At the B2GP-PLYP-D3(BJ)//ωB97X-D3(BJ) level, gaseous SiHMe2Cl (name: chlorodimethylsilane) (remark: the ion is at best metastable) shows an adiabatic electron affinity of -0.80 eV.